Simulation summary

Within HISS, GaAl4PSb4(100) (Imm2, orthorhombic) (4.3 Å slab) is found to have an ionization energy of 5.95 eV. Within DFT-PBEsol, CuGaOS(110) (P21/c, monoclinic) (8.9 Å slab) is found to have an ionization energy of 5.44 eV. Within DFT-PBEsol, Cd4MnS4Se(100) (I-4, tetragonal) (18.3 Å slab) is found to have an ionization energy of 5.23 eV. MgPb2SSe2(100) (Imm2, orthorhombic) (4.1 Å slab) was studied in vdW-DF3-opt2, where its ionization energy equals 5.05 eV. Within hybrid DFT (HSE06), InAl2NAs2(11-20) (P3m1, trigonal) (7.7 Å slab) is found to have an ionization energy of 5.77 eV. Within DFT (r2SCAN), ordered Mg0.5Zn0.5S(010) (Pnma, orthorhombic) (9.1 Å slab) is found to have an ionization energy of 6.08 eV. Within hybrid DFT (HSE06), a (11-20) film of Li2TlAsI6 (about 11 Å thick (on the ordered crystal's own axes), with Br for the outermost I) (remark: doubtful: a label or description may not fit the structure that was computed) is found to have an ionization energy of 6.56 eV. CsGeBiBr6(11-20) (P312, trigonal) (10.9 Å slab) was studied in DFT-PBEsol, where its ionization energy equals 6.30 eV. MgCdHgS3(010) (Imm2, orthorhombic) (8.2 Å slab) was studied in DFT (r2SCAN), where its ionization energy equals 6.10 eV. Within DFT (LDA), ordered Rb0.2Na0.8I(100) (C2/m, monoclinic) (13.4 Å slab) is found to have an ionization energy of 5.81 eV. Within hybrid DFT (HSE06), the (110) surface plane of Sb2OS2 (antimony oxysulfide) (Cmc21, orthorhombic) (14.8 Å slab) is found to have an ionization energy of 6.07 eV. A (110) film of CaCuBi (about 9 Å thick) was studied in DFT (LDA), where its ionization energy equals 3.10 eV. Within DFT-PBEsol, FrKCl2(11-20) (R-3m, rhombohedral) (9.3 Å slab) is found to have an ionization energy of 5.61 eV. Within vdW-DF3-opt1, the (110) surface of LiTlSe2 (I-42d) (4.2 Å film) is found to have an ionization energy of 6.00 eV. The (010) surface plane of lithium azide (LiN3) (8.2 Å slab) was studied in HISS, where its ionization energy equals 7.03 eV. A sheet of AsS2 (C2) (3 layers) was studied in optB88-vdW, where its ionization energy equals 5.78 eV. Within optB88-vdW, the (110) surface of SiS2 (Pna21) (13.9 Å film) is found to have an ionization energy of 6.37 eV. Within MGGAC, an atomically thin sheet of WMo2S5Te (Cm, monoclinic) (layer number N = 1) (remark: doubtful) is found to have an ionization energy of 5.58 eV. monoclinic sodium antimony disulfide(001) (C2/c, monoclinic) (11.3 Å slab) was studied in hybrid DFT (HSE06), where its ionization energy equals 5.20 eV. The (11-20) surface of BeCdSSe (P3m1) (13.3 Å film) was studied in hybrid DFT (HSE06), where its ionization energy equals 5.69 eV. The (11-20) surface plane of SrZnO2 (strontium zinc oxide) (R-3m, rhombohedral) (3.8 Å slab) was studied in DFT (LDA), where its ionization energy equals 5.70 eV. The (001) surface plane of CaSe2O5 (calcium diselenite) (C2/c, monoclinic) (5.4 Å slab) was studied in hybrid DFT (HSE06), where its ionization energy equals 7.26 eV. Pb3Sn2Se5(100) (Immm, orthorhombic) (8.5 Å slab) was studied in DFT-PBEsol, where its ionization energy equals 4.52 eV. Within DFT (r2SCAN), the (100) surface of Na3TaS4 (I-42m) (6.2 Å film) is found to have an ionization energy of 5.66 eV.